DFT results

gas-phase ion-pair formation e⁻ + AlMe2(hfac) → AlMe2⁺ + hfac⁻ + e⁻, hfac: hexafluoroacetylacetonato; PBE0-D3(BJ)//ωB97X-D3(BJ) (remark: not checked against measurements); thermodynamic energy threshold E_thr at 0 K: 8.05 eV
amorphous HfO2 with 6.7 OH per nm², reaction O-H* + Ru(tmm)(CO)3 → O-Ru(CO)3(tmm·H)* (Ru(tmm)(CO)3 = tricarbonyl(trimethylenemethane)ruthenium) at a full inhibitor layer of trimethoxy(propyl)silane (bound by Si(nPr)(OMe)3 + H* → SiC5H13O2* + CH4O; 2.5 per nm²), less one molecule per cell,, 1.19 nm² cell; rev-vdW-DF2//r²SCAN+rVV10 (remark: not checked against measurements; one patch of a glass that a learned potential made); saddle-point energy relative to the isolated reactants: 0.94 eV; reaction barrier from the adsorbed state: 1.55 eV; ETS(inhibited) − ETS(uninhibited), each at its best site: 0.41 eV
bare W(110) slab, reaction Mo(MeCp)(CO)2(NO) → O* + C8H7MoNO2* (Mo(MeCp)(CO)2(NO) = dicarbonyl(methylcyclopentadienyl)(nitrosyl)molybdenum) at a full inhibitor layer of bis(dimethylamino)dimethylsilane (bound by SiMe2(NMe2)2 → SiC4H12N* + C2H6N*; 1.3 per nm²), 1.48 nm² cell; r²SCAN+rVV10 (remark: an unconfirmed saddle; the inhibitors move aside, over an unknown barrier); reacting N-O distance at the transition state: 1.64 Å; reacting N-W distance at the transition state: 2.82 Å; reacting O-W distance at the transition state: 3.79 Å
AuAl2 (purple gold) (space group Fm-3m), bound F–vacancy pair, with the vacancy on the Al site,; DFT (r2SCAN) (remark: not checked against measurements; it has a very soft mode at the vacancy, so its vibrations are rough); log10 of the vacancy concentration per host atom required to trap 50% of the F at 100 °C: -11.5; log10 of the vacancy concentration per host atom required to trap 50% of the F at 400 °C: -6.4; log10 of the vacancy concentration per host atom required to trap 50% of the F at 800 °C: -4.1